Computed values

Task: estimate the r²SCAN result for CdAlAsSe (R3m, #160).
Answer: net magnetic moment μ 0.00 Bohr magnetons per atom

Q: What does optB86b-vdW give for AcBiOTe2 (P4/nmm, #129)?
A: The ΔEf is -1.61 eV/atom.

Task: estimate the r2SCAN+rVV10 result for neutral V_Te in lanthanum lead telluride (La2PbTe) (P4/mmm, #123) (μ_Te at the Te-rich limit).
Answer: defect formation enthalpy ΔHf 4.88 eV

Task: estimate the r²SCAN result for BiAl(BO3)2 (R-3, #148).
Answer: ΔEf -2.48 eV/atom

Task: estimate the HSE result for magnesium indium telluride (Mg2In2Te5) (C2, #5).
Answer: calculated VBM–CBM gap 2.03 eV

Q: What does r²SCAN give for Mg32Rh31AgSi32 (Cm)?
A: The volume per atom is 15.4 A^3/atom.

Q: What does r²SCAN give for nickel silicide (Ni5Si) (P4/mmm, #123)?
A: The crystallographic density Dx is 8.50 g/cm3, the decomposition energy ΔEd (compound minus competing phases) is 30 meV atom⁻¹, the cohesive energy is 4.92 eV/atom and the density of states at the Fermi level is 1.01 per eV per atom.

Q: What does r²SCAN give for Cu8MnSn3Se4S8 (Cm, #8)?
A: The ΔEf is -0.44 eV/atom.

Task: estimate the HSE result for cadmium zinc sulfide (CdZnS2) (P-4m2, #115).
Answer: calculated smallest valence-to-conduction band separation at the same k-point 2.55 eV

Q: What does r2SCAN+rVV10 give for Ag3(NO3)Se (P2_13, #198)?
A: The bulk modulus B0 is 44 GPa.

Task: estimate the HSE result for GaAlSb2 (P-4m2).
Answer: calculated smallest valence-to-conduction band separation at the same k-point 1.22 eV, calculated Eg (with SOC) 0.83 eV, crystallographic density Dx 4.85 g/cm3 and decomposition energy ΔEd (compound minus competing phases) 4 meV atom⁻¹

Q: What does the study of a defect (r2SCAN, along one configuration coordinate) give for Ta_Te in Te2O5 (ditellurium pentoxide) (P2_1, #4)?
A: The full width at half maximum of the defect emission at 300 K is 0.65 eV and the defect Huang-Rhys factor S is 13.3.